* substitutional N at the O site in a-InGaZnO with In:Ga:Zn = 5:1:6, site: O, original bonds: O–In 2.14 Å, O–In 2.20 Å, O–In 2.21 Å: DFT (r2SCAN) (remark: a learned potential made the glass; not checked against measurements, and a related check on crystals missed; one site in one model) (+1/−1) charge transition level above the VBM 1.03 eV